First-principles data

DFT-r2SCAN gives an O atom (bonded to 3 In; 3.49 Å from the defect) at interstitial H (charge -1; as a hydroxyl; nearest metals Ga at 2.3 Å, Ga at 2.8 Å, In at 3.3 Å, In at 3.3 Å and In at 3.6 Å) in amorphous phase of InGaZnO4 (270 K/ps quench) (remark: not checked against measurements; a learned potential made the glass; metals trap two of the electrons, and in HSE06 such forms are almost never as stable as charge +1; without the cell's charged background, about 0.2 eV higher per unit of positive charge; with the core hole its sign may differ) an initial-state O 1s core-level binding energy shift relative to the O average in the defect-free film of -0.72 eV and an initial-state O 1s core-level binding energy shift relative to the same atom in the defect-free structure of -0.14 eV.